S substituting for Ge in the film of an amorphous Ti0.50(Si,Ge)0.50 contact on Si0.5Ge0.5 (site 6, 3 Ti and 4 Ge neighbors, sample 1) by r²SCAN => volume increase due to the dopant 3.70 Å³, residual ΔE after dopant removal 0.0028 eV, unrecovered volume change after removing the dopant (magnitude) 0.78 Å³
O_ads on (110)-oriented Nb by r²SCAN (VASP, free layers: 2, k points: 12, layers: 4) => oxygen adsorption energy (θ = 1/4 ML) -4.99 eV, O adsorption energy (θ = 1/4 → 1/2 ML) -4.79 eV, work function change at 1/4 ML -0.17 eV, vertical vibrational frequency of oxygen at a coverage of 1/4 monolayer 477 cm-1
a Σ7(123) grain boundary in W with S in hole 1 by PET-MAD (a learned potential, grain ang: 18, relaxed ang: 13) => segregation energy normalised per defect -3.48 eV, GB excess volume 0.723 Å
Sb for Si in plane 5 (site 1, with 1 Ge and 3 Si as neighbours) at a contact of amorphous Ti0.33(Si,Ge)0.67 on Si0.5Ge0.5, sample 4 by r²SCAN (VASP, relaxed, force limit: 0.015, k points: 4, spin orbit: False) => segregation energy ΔE_seg vs. bulk -0.152 eV, electron barrier height shift -0.799 eV, volume increase due to the dopant 8.74 Å³
Ga for Si in plane 3 (site 1, with 2 Ge and 2 Si as neighbours) at a contact of amorphous Ni0.50(Si,Ge)0.50 on Si0.5Ge0.5, sample 1 by PET-MAD (a learned potential, unrelaxed) => segregation energy ΔE_seg vs. bulk 0.0609 eV
oxygen on a monolayer of Pt on Au(111) by HSE06 (VASP) => oxygen adsorption energy (θ = 1/4 ML) -1.53 eV, work function change at 1/4 ML 0.018 eV
Si⁰–Si²⁺–O migration pathway for boron at the interface of (001)-oriented silicon with SiO2 (model B, entry 20: Si–Si = 2.36 Å, Si–O–Si = 142°) by HSE06 => hop reaction energy (EFS − EIS) -0.550 eV, energy barrier for the hop 1.15 eV
N migration along the Si²⁺–Si²⁺–CH2 path (CH2 replacing O) at the Si(110)/SiO2 interface under +4.4% strain (model A, entry 71, Si–Si distance 2.34 Å, Si–O–Si angle 157°) by HSE06 => hop reaction energy (EFS − EIS) 1.02 eV, energy barrier for the hop 2.91 eV
wide sample 7 of the contact of amorphous Ti0.50Si0.50 on silicon with Si replaced by S at plane 3, site 1 (4 Si neighbours) by HSE06 + SOC => segregation energy ΔE_seg vs. bulk -1.96 eV, electron barrier height shift -0.235 eV
ClH2Si–F bond insertion by GaH by ωB97M-V (PySCF, basis: def2-TZVPD, spin orbit: False) => energy of the insertion transition state relative to the free reactants 63.42 kJ/mol, product energy relative to separated reactants -31.42 kJ/mol
reaction in which SnHCl inserts into the bond between H3Sn and NH2 by CCSD(T) (PySCF, jul-cc-pV(D+d)Z) => precursor complex binding energy 102.45 kJ/mol, energy of the insertion transition state relative to the free reactants -2.91 kJ/mol, product energy relative to separated reactants -88.33 kJ/mol
S-doped a-Ti0.50Ge0.50/Ge contact sample 3 (dopant on Ge site 2, layer 1, coordination: 1 Ti + 3 Ge) by PET-MAD (a learned potential, unrelaxed) => segregation energy ΔE_seg vs. bulk -1.36 eV
(10-13) grain boundary in Ru with interstitial S at site 1 and substitutional S at the loose site by r²SCAN (VASP, on a learned potential's structure, coarse mesh) => segregation energy normalised per defect -1.50 eV, grain boundary energy -1.27 J m⁻²
reaction in which SiH(OH) inserts into the bond between H3Si and OSiH3 by OrbMol (a learned potential, on PBE0 structures) => energy of the insertion transition state relative to the free reactants 5.88 kJ/mol, product energy relative to separated reactants -182.44 kJ/mol
the insertion of GaH into H3CH2Si-SH by CCSD(T) at the basis limit => precursor complex binding energy 27.69 kJ/mol, energy of the insertion transition state relative to the free reactants 59.94 kJ/mol, product energy relative to separated reactants -113.71 kJ/mol
indium impurity occupying silicon site 2 in plane 4, surrounded by 4 Si, at an amorphous Ti0.50Si0.50 contact on silicon (sample 3) by a tunnelling model on HSE06 + SOC => log10 of the specific contact resistance in Ω cm² -8.93